We ran HSE on Ra2AtBrF2 (space group P4mm) and found that its theoretical band gap is 4.78 eV.
When monoclinic BrCrF6 (space group P2_1) is calculated with HSE, the theoretical band gap is 4.90 eV.
We ran r²SCAN on monoclinic C4ScTa5 (space group C2/m) and found that its theoretical band gap is 0.00 eV.
When monoclinic Br5CuMn2 (space group Cm) is calculated with HSE, the theoretical band gap is 3.54 eV.
We ran GW (G₀W₀@r2SCAN) on monoclinic As2BaHfO8 (space group C2/m) and found that its theoretical band gap is 7.22 eV.
When trigonal BNGS (space group P321) is calculated with HSE, the theoretical band gap is 5.21 eV.
We ran HSE on orthorhombic In3Se2 (space group Fdd2) and found that its theoretical band gap is 0.00 eV.
We ran HSE on trigonal Cs2LaNpSe4 (space group P-3m1) and found that its theoretical band gap is 1.32 eV.
We ran r²SCAN on tetragonal Ga2Nb5Sb (space group I4/mcm) and found that its theoretical band gap is 0.00 eV.
When tetragonal ClFYb (space group P4/nmm) is calculated with HSE, the theoretical band gap is 3.24 eV.
When C10H14Cl2MnN2O2 (space group P-1) is calculated with r2SCAN+rVV10, the theoretical band gap is 2.21 eV.
We ran r2SCAN+rVV10 on orthorhombic Cs5I2Sb2 (space group Cmce) and found that its theoretical band gap is 0.00 eV.
When tetragonal Fe2MnRh9 (space group P4/mmm) is calculated with r²SCAN, the theoretical band gap is 0.00 eV.
We ran HSE on orthorhombic H3O6RbSe2 (space group P2_12_12_1) and found that its theoretical band gap is 5.63 eV. Experimentally, it has an optical gap of 4.84 eV (single crystal, 293 K, optical absorption edge).
We ran HSE on RbAuTe (space group P63/mmc) and found that its theoretical band gap is 0.00 eV.
When tetragonal Ba2CaF2O2 (space group I4/mmm) is calculated with HSE, the theoretical band gap is 4.28 eV.